Simulation summary

| Compound | Space group | Theory | Hole mass (harmonic mean over directions) [m_e] |
|---|---|---|---|
| Al3In2P3As2 | Imm2, no. 44 | r2SCAN | 0.268 |